At the GGA-PBEsol level, Y₃Co₂In₄ (P-6, #174) shows an enthalpy of formation of -0.43 eV atom⁻¹.
According to r²SCAN, K₆ZnCdH₁₀ (I-42m, #121) ((001) in-plane biaxial strain of +1%) has a mean atomic volume of 18.2 Å³/atom.
At the HSE level, BiOF (R-3m, #166) (cell parameters taken from HoOF) shows a calculated VBM–CBM gap of 3.94 eV. Experimentally, unstrained BiOF (matlockite (PbFCl) type, P4/nmm) has a band gap of 3.6 eV.
At the GGA-PBEsol level, Ti₄Zr₄CN (C2/m, #12) shows an enthalpy of formation of -0.62 eV atom⁻¹.
According to rSCAN, Ta₄Se₃S₅ (R3m, #160) has a density of states within about 0.4 eV of the Fermi energy of 0.450 states/eV per atom.
According to PET-OMat-S (machine-learned potential), VPd4Au3 (Fmmm) has a bulk modulus B of 154 GPa.
At the TPSS level, W₂Au (I4/mmm, #139) (remark: doubtful: it includes the strain energy of another functional's geometry) shows an enthalpy of formation of 0.42 eV atom⁻¹.
At the LDA level, WCr2PtC (P4/mmm) shows a density of states within about 0.4 eV of the Fermi energy of 1.060 states/eV per atom and a maximum site-projected spin moment of 0.542 μ_B.
According to GGA-PBEsol, Ca₂Ga₂O₅ (Ima2, #46) (under uniaxial strain of +1.2% in the [010] direction) has a median photon energy of the optical transitions of 8.652 eV, a strain-induced change in total energy of 0.869 meV atom⁻¹ and a stress along the uniaxial loading direction (positive for tension) of 2.038 GPa.
At the MEAM (force field) level, Ti₂Pt₃ (Cmcm, #63) shows a polycrystalline shear modulus in the Voigt-Reuss-Hill approximation of 79.06 GPa, a Hill-averaged Young's modulus of 212.3 GPa, a Poisson's ratio νH in the Hill approximation of 0.342, a longitudinal wave speed cL in a polycrystal of 4.769 km s⁻¹, an isotropic aggregate VS of 2.335 km s⁻¹ and a θD from elastic constants of 312.5 K.
At the GGA-PBEsol level, AlGa3Sb2As2 (R3m) shows a C44 of 30.60 GPa, a Poisson's ratio νH in the Hill approximation of 0.260, a theoretical Vickers hardness (Hv, empirical model) of 5.131 GPa, a longitudinal wave speed cL in a polycrystal of 4.536 km s⁻¹, an isotropic aggregate VS of 2.585 km s⁻¹ and a θD from elastic constants of 289.9 K.
According to SCAN, γ-MoC (P-6m2, #187) ((0001) in-plane biaxial strain of -0.75%) has a density of states within about 0.2 eV of the Fermi energy of 0.194 states/eV per atom, a ⟨vF⟩ of 5.848 10⁵ m/s, a strain-induced change in total energy of 3.261 meV atom⁻¹ and a mean in-plane normal stress in the tension-positive convention of -6.231 GPa.